ordered Mg0.2Zn0.4Cd0.4Te (P1) by PBEsol => ρ 5.391 g/cc, average distance from each atom to its closest neighbor 2.682 Å, cell length a 6.316 Å, unit cell dimension b 7.700 Å, cell parameter along the c axis 7.741 Å, average distance between Zn and its 4 nearest neighbours 2.636 Å
Ga7Sc4Si (Cm) by PET-OMAD-S (machine-learned potential) => polycrystalline shear wave velocity 2.186 km s⁻¹, elastic-constant Debye temperature TD 281.3 K
TaRuCN (Amm2) by HISS => electronic density of states near the Fermi level (within about 0.2 eV) 0.331 states/eV per atom
K3NaN4F2 (Cm) by HSEsol => calculated bandgap energy 0.00 eV
ordered Cd0.25Hg0.25Zn0.5S (I-42m), using the MgHgZn2S4 cell parameters by PBEsol => calculated smallest valence-to-conduction band gap at the same k-point 0.979 eV
SnBaK2I6 (R3) by r2SCAN+D3(BJ)+SOC (remark: doubtful) => reciprocal of the direction-averaged inverse hole effective mass 1.534 m₀
CuAg (I41/amd) by MACE-MPA-0 (machine-learned potential) (remark: without LO-TO splitting) => highest Γ-point phonon frequency 182 cm^-1
Lu5YO9 (P31m), on the lattice of La5YO9 by WC => calculated smallest valence-to-conduction band gap at the same k-point 3.018 eV
vanadium aluminium carbide MAX phase (P6_3/mmc), under uniaxial strain of -3% in the [11-20] direction by PET-MAD-S 1.6 (machine-learned potential) => total energy per atom referenced to zero strain 10.79 meV atom⁻¹, axial stress under uniaxial loading (tensile positive) -10.05 GPa
RbSbTe2 (R-3m) by PET-OMat-S (machine-learned potential) => formation energy per atom -0.52 eV atom⁻¹
RhCaP (P-6m2) by HSE06 (remark: doubtful: it includes the strain energy of another functional's geometry) => formation energy per atom -1.06 eV atom⁻¹
Co2HfB2 (I4/mmm) by HSE06 => electronic density of states near the Fermi level (within about 0.2 eV) 0.241 states/eV per atom